molecular O2 at an interstitial site in a-InGaZnO4 generated with a cooling rate of 270 K/ps, site next to a void, relaxing at q = 0 to triplet O2 with one O–In bond of 2.52 Å and no metal bond on the other O | HISS (remark: a learned potential made the glass; not checked against measurements, and a related check on crystals missed; one site in one model) | (0/2-) charge transition level below the CBM 0.87 eV | (0/-) charge transition level below the CBM 1.18 eV | (-/2-) charge transition level below the CBM 0.55 eV